NaBaNpBr6 (space group P-31c) | r2SCAN+rVV10 shifted to the HSE06 gap | threshold energy for direct absorption of 1 per micrometer: 4.90 eV | computed optical absorption onset relative to Eg: 1.14 eV | threshold energy for direct absorption of 10 per micrometer: 5.06 eV | α_dir(589 nm): 0.00 per μm | ideal solar conversion efficiency of a 0.5 micron thick PV cell without phonon-assisted absorption: 0.0 %
PbBrCl (space group Pnma) | r2SCAN shifted to the HSE06 gap with spin–orbit coupling | threshold energy for direct absorption of 1 per micrometer: 3.88 eV | computed optical absorption onset relative to Eg: 0.23 eV | threshold energy for direct absorption of 10 per micrometer: 3.91 eV | α_dir(589 nm): 0.00 per μm | ideal solar conversion efficiency of a 0.5 micron thick PV cell without phonon-assisted absorption: 0.1 %
NH4SbO2 (space group P21/c) | r2SCAN+rVV10 shifted to the HSE06 gap | threshold energy for direct absorption of 1 per micrometer: 4.27 eV | computed optical absorption onset relative to Eg: 0.38 eV | threshold energy for direct absorption of 10 per micrometer: 4.52 eV | α_dir(589 nm): 0.00 per μm | ideal solar conversion efficiency of a 0.5 micron thick PV cell without phonon-assisted absorption: 0.0 %
Li2ReCl6 (space group R-3) | r2SCAN+rVV10 shifted to the HSE06 gap | threshold energy for direct absorption of 1 per micrometer: 3.14 eV | computed optical absorption onset relative to Eg: 0.14 eV | threshold energy for direct absorption of 10 per micrometer: 3.32 eV | α_dir(589 nm): 0.00 per μm | ideal solar conversion efficiency of a 0.5 micron thick PV cell without phonon-assisted absorption: 2.5 %
Ca2Cr(PO4)2·2H2O (space group P-1) | r2SCAN+U shifted to the HSE06 gap | threshold energy for direct absorption of 1 per micrometer: 4.43 eV | computed optical absorption onset relative to Eg: 0.06 eV | threshold energy for direct absorption of 10 per micrometer: 7.61 eV | α_dir(589 nm): 0.00 per μm | ideal solar conversion efficiency of a 0.5 micron thick PV cell without phonon-assisted absorption: 0.0 %
Na3WN3 (space group Cc) | r2SCAN shifted to the HSE06 gap | threshold energy for direct absorption of 1 per micrometer: 3.18 eV | computed optical absorption onset relative to Eg: 0.33 eV | threshold energy for direct absorption of 10 per micrometer: 3.73 eV | α_dir(589 nm): 0.00 per μm | ideal solar conversion efficiency of a 0.5 micron thick PV cell without phonon-assisted absorption: 3.4 %
ScGe2TaO8 (space group I-4m2) | r2SCAN shifted to the HSE06 gap | threshold energy for direct absorption of 1 per micrometer: 5.97 eV | computed optical absorption onset relative to Eg: 0.40 eV | threshold energy for direct absorption of 10 per micrometer: 6.08 eV | α_dir(589 nm): 0.00 per μm | ideal solar conversion efficiency of a 0.5 micron thick PV cell without phonon-assisted absorption: 0.0 %
CuSnF6 (space group P-1) | r2SCAN shifted to the HSE06 gap | threshold energy for direct absorption of 1 per micrometer: 4.70 eV | computed optical absorption onset relative to Eg: 0.10 eV | threshold energy for direct absorption of 10 per micrometer: 4.70 eV | α_dir(589 nm): 0.00 per μm | ideal solar conversion efficiency of a 0.5 micron thick PV cell without phonon-assisted absorption: 0.0 %
C12H14O2S (space group P21) | r2SCAN+rVV10 shifted to the HSE06 gap | threshold energy for direct absorption of 1 per micrometer: 3.65 eV | computed optical absorption onset relative to Eg: 0.11 eV | threshold energy for direct absorption of 10 per micrometer: 4.73 eV | α_dir(589 nm): 0.00 per μm | ideal solar conversion efficiency of a 0.5 micron thick PV cell without phonon-assisted absorption: 0.7 %
C13H15NO2 (space group P-1) | r2SCAN+rVV10 shifted to the HSE06 gap | threshold energy for direct absorption of 1 per micrometer: 4.06 eV | computed optical absorption onset relative to Eg: 0.02 eV | threshold energy for direct absorption of 10 per micrometer: 4.10 eV | α_dir(589 nm): 0.00 per μm | ideal solar conversion efficiency of a 0.5 micron thick PV cell without phonon-assisted absorption: 0.0 %
C8H6MoO3 (space group P2_1/c) | r2SCAN+rVV10 shifted to the HSE06 gap | threshold energy for direct absorption of 1 per micrometer: 4.48 eV | computed optical absorption onset relative to Eg: 0.01 eV | threshold energy for direct absorption of 10 per micrometer: 4.51 eV | α_dir(589 nm): 0.00 per μm | ideal solar conversion efficiency of a 0.5 micron thick PV cell without phonon-assisted absorption: 0.0 %
MnVO3 (space group Cmcm) | r2SCAN+U shifted to the HSE06 gap | threshold energy for direct absorption of 1 per micrometer: 3.54 eV | computed optical absorption onset relative to Eg: 0.20 eV | threshold energy for direct absorption of 10 per micrometer: 3.69 eV | α_dir(589 nm): 0.00 per μm | ideal solar conversion efficiency of a 0.5 micron thick PV cell without phonon-assisted absorption: 1.1 %